Calculated properties

Q: What does LAK with a full core hole on r²SCAN geometries give for an O atom (neighbours Zn at 2.06 Å (which has 4 O), In at 2.11 Å (5 O), In at 2.15 Å (5 O), In at 2.24 Å (6 O); 2.32 Å from the defect) at an O vacancy (charge +2; the missing O was bonded to 2 In, 1 Ga and 1 Zn; nearest metals In at 2.3 Å, In at 2.3 Å, Zn at 2.5 Å, Ga at 2.9 Å and Ga at 3.2 Å) in amorphous InGaZnO4 (1 eV broadening, energy scale calibrated to ZnO's measured peak) (remark: not checked against measurements; a learned potential made the glass)?
A: The peak cross-section of the O K-edge absorption (1st of 2 peaks) is 1.19 Mb and the peak cross-section of the O K-edge absorption (2nd of 2 peaks) is 0.66 Mb.

Q: What does LAK with a full core hole on r²SCAN geometries give for an O atom (neighbours Ga at 1.82 Å (which has 4 O), Zn at 1.90 Å (5 O), Zn at 2.03 Å (4 O), Zn at 2.22 Å (5 O)) in amorphous In-Ga-Zn oxide (In:Ga:Zn = 1:1:2) (defect-free, quenched sample 4, 1 eV broadening, energy scale calibrated to ZnO's measured peak) (remark: not checked against measurements; a learned potential made the glass)?
A: The peak cross-section of the O K-edge absorption (1st of 3 peaks) is 0.93 Mb, the peak cross-section of the O K-edge absorption (2nd of 3 peaks) is 0.92 Mb and the peak cross-section of the O K-edge absorption (3rd of 3 peaks) is 0.41 Mb.